DFT results

* surface reaction CHCCCH2CHC_ads → CCHCH2CC_ads + CH_ads over Ir(111): RPBE//rev-vdW-DF2 (remark: not checked against measurements) reaction energy for separately adsorbed reactants and products -0.14 eV
* elementary step SiBrCl3* + * → SiBrCl2* + Cl* on TaSi2(10-12) with Si termination: r2SCAN+rVV10//rev-vdW-DF2 (remark: not checked against measurements) reaction energy for separately adsorbed reactants and products -1.14 eV
* reaction Al(C2H5)(acac)* → Al(C2H5)* + acac* on Al-terminated θ-CuAl2(001), acac: acetylacetonate: RPBE//rev-vdW-DF2 (remark: this method puts whole depositions too far uphill; the surface itself rearranges) reaction energy for separately adsorbed reactants and products 0.47 eV
* hydroxylated monoclinic ZrO2(-111) with 4.5 bridging OH nm⁻², reaction C3H9Si* + H2O → C3H10OSi + H* at a full inhibitor layer of (dimethylamino)trimethylsilane (bound by SiMe3(NMe2) + H* → SiC3H9* + C2H7N; 3.0 per nm²), slab cell with a surface area of 1.33 nm²: ωB97M-V//r2SCAN+rVV10 (remark: r2SCAN+rVV10 missed its lab check on layers' densities and losses) ΔE, separated reactants → adsorbed products -0.24 eV, energy of the separated products relative to the separated reactants 0.83 eV, energy required to desorb the gaseous product 1.07 eV
* surface step HCl* + O* → OH* + Cl* over Al/Ni-terminated NiAl(110): r2SCAN+rVV10//rev-vdW-DF2 (remark: not checked against measurements) reaction energy for separately adsorbed reactants and products -0.92 eV
* the reaction Al(CH3)3Cl* → Al(CH3)3* + Cl* on Mo(111): r2SCAN+rVV10//rev-vdW-DF2 (remark: this method puts whole depositions too far uphill) reaction energy for separately adsorbed reactants and products -1.85 eV
* bare Cu(111) surface, reaction SiMe3(OMe) → C4H11OSi* + H* (by C-H scission; SiMe3(OMe) = methoxytrimethylsilane), slab cell with a surface area of 0.88 nm²: RPBE//r2SCAN+rVV10 (remark: not checked against measurements) ΔE, separated reactants → adsorbed products 1.60 eV
* fragmentation Ta(NH)Cl5(a) → TaCl5(a) + NH(a) on (10-11)-oriented ε-TaN with nitrogen termination: RPBE//rev-vdW-DF2 (remark: this method puts whole depositions too far uphill) reaction energy for separately adsorbed reactants and products -1.18 eV